According to PBEsol, hexagonal TaInS2 [P-6m2] (uniaxially strained by +2.4% along [0001]) (remark: doubtful: two programs disagree under PBEsol) has an e-ph resistivity at 300 K (I ∥ ab) of 32.84 μΩ-cm and an electron-phonon coupling strength λ of 0.462.
According to r2SCAN, hexagonal Y3IrNi2Al3 [P-62m] has an e-ph resistivity at 300 K (I ∥ ab) of 90.57 μΩ-cm, a phonon-limited resistivity along the c axis at 300 K of 30.26 μΩ-cm, an electron-phonon coupling strength λ of 0.579 and an electron mean free path at 300 K of 3.065 nm.
According to r2SCAN, YZrAl [P4/nmm] has an e-ph resistivity at 300 K (I ∥ ab) of 71.99 μΩ-cm, a phonon-limited resistivity along the c axis at 300 K of 86.92 μΩ-cm, an electron-phonon coupling strength λ of 0.508 and an electron mean free path at 300 K of 2.884 nm.
According to PBEsol, rhombohedral SrCaAuGa [R3m] (in the unit cell of SrCaRhGa) has an e-ph resistivity at 300 K (I ∥ ab) of 44.44 μΩ-cm, a phonon-limited resistivity along the c axis at 300 K of 79.99 μΩ-cm, an electron-phonon coupling strength λ of 0.680 and an electron mean free path at 300 K of 3.374 nm.
At the r2SCAN level, trigonal InAuNiSn [P3m1] shows an e-ph resistivity at 300 K (I ∥ ab) of 6.969 μΩ-cm, a phonon-limited resistivity along the c axis at 300 K of 19.51 μΩ-cm, an electron-phonon coupling strength λ of 0.414 and an electron mean free path at 300 K of 11.37 nm.
According to r2SCAN, WTiSi2 [P4mm] has an e-ph resistivity at 300 K (I ∥ ab) of 12.07 μΩ-cm, a phonon-limited resistivity along the c axis at 300 K of 30.27 μΩ-cm, an electron-phonon coupling strength λ of 0.403 and an electron mean free path at 300 K of 7.851 nm.
At the r2SCAN level, tetragonal TiAgZnCd [P4mm] shows an e-ph resistivity at 300 K (I ∥ ab) of 17.11 μΩ-cm, a phonon-limited resistivity along the c axis at 300 K of 26.88 μΩ-cm, an electron-phonon coupling strength λ of 0.353 and an electron mean free path at 300 K of 6.393 nm.
At the PBEsol level, tetragonal Zr5TaIr2 [P-4m2] (in the unit cell of Ti5TaIr2) shows an e-ph resistivity at 300 K (I ∥ ab) of 29.36 μΩ-cm, a phonon-limited resistivity along the c axis at 300 K of 29.23 μΩ-cm, an electron-phonon coupling strength λ of 0.583 and an electron mean free path at 300 K of 3.425 nm.